{"formula": "Zr2CoIr3In2", "sg": "C222", "case": "+2% biaxial strain in the (010) plane", "xc": "r2SCAN+rVV10", "computed VBM–CBM gap [eV]": 0.00}